Calculated properties

- NaScN2I2 in P4/mbm, no. 127: optB86b-vdW density of states within about 0.4 eV of the Fermi level 0.370 states/eV per atom
- WGePt in Amm2, no. 38: r2SCAN meta-GGA calculated band gap 0.00 eV